{"compound": "Nb5B4N2", "space_group": "Immm, No. 71", "method": "DFT (r2SCAN)", "net moment [μB per atom]": 0.00}
{"compound": "Zr2TaNb6Pb", "space_group": "Pmma, No. 51", "method": "DFT (PBEsol)", "net moment [μB per atom]": 0.00}
{"compound": "YHS", "space_group": "P-6m2, No. 187", "method": "DFT (r2SCAN)", "net moment [μB per atom]": 0.00}
{"compound": "Sc4MgB4N3", "space_group": "P-3m1, No. 164", "method": "DFT (r2SCAN)", "net moment [μB per atom]": 0.00}
{"compound": "NaSiB3", "space_group": "R-3m", "method": "r2SCAN+rVV10", "net moment [μB per atom]": 0.00}
{"compound": "RbAl3SiSb2", "space_group": "Ama2, No. 40", "method": "hybrid DFT (HSE06)", "net moment [μB per atom]": 0.00}
{"compound": "SiC", "space_group": "P63/mmc, No. 194", "method": "r2SCANh", "net moment [μB per atom]": 0.00}
{"compound": "HoTa3O6", "space_group": "P6322", "method": "DFT (r2SCAN)", "remark": "4f moments left out", "net moment [μB per atom]": 0.00}
{"compound": "Hf2TaRe3", "space_group": "R-3m, No. 166", "method": "DFT (r2SCAN)", "net moment [μB per atom]": 0.00}
{"compound": "AlAsSe3", "space_group": "Cmc21, No. 36", "method": "optB88-vdW", "net moment [μB per atom]": 0.00}
{"compound": "NaLiZnS2", "space_group": "P3m1, No. 156", "method": "DFT (r2SCAN)", "net moment [μB per atom]": 0.00}
{"compound": "CuCrO4", "space_group": "Cmcm", "method": "r2SCAN+U", "net moment [μB per atom]": 0.00}